Computed values

1. (C$_{4}$H$_{6}$O$_{6}$)(C$_{4}$H$_{4}$N$_{2}$) (space group P1): hybrid DFT (HSE06) computed E$_{g}$^dir 4.52 eV, computed band gap including spin-orbit coupling 4.37 eV